First-principles data

We ran r2SCAN on HSE06 geometries on an As substitutional on O (AsO) in alpha-Al2O3 (R-3c) (charge 0, spin 1/2, about C2 symmetry, nucleus: Al with 5 O at 1.76 to 2.17 Å and 1 As at 2.15 Å, 2.15 Å from the atom with the most spin, mean of 2 alike) and found that its ²⁷Al C_Q is -18.5 MHz and its spin density integrated over the atom's Voronoi cell is 0.002 electrons.

We ran PBEsol on HSE06 geometries on an As substitutional on N (AsN) in wurtzite AlN (P63mc) (charge +2, spin 1, about Cs symmetry, nucleus: Al with 3 N at 1.84 to 1.86 Å and 1 As at 2.31 Å, 2.31 Å from the atom with the most spin) and found that its ²⁷Al C_Q is 10.3 MHz and its spin density integrated over the atom's Voronoi cell is 0.024 electrons.